At the GGA-PBEsol level, D022 Mn₃Ga [I4/mmm, #139] (+1% axial strain in the [100] direction) shows a magnetic moment of 0.40 μ_B/atom. In experiments on unstrained Mn3Ga (tetragonal D0_22, I4/mmm), the saturation moment per atom is 0.25 μB (approximate value).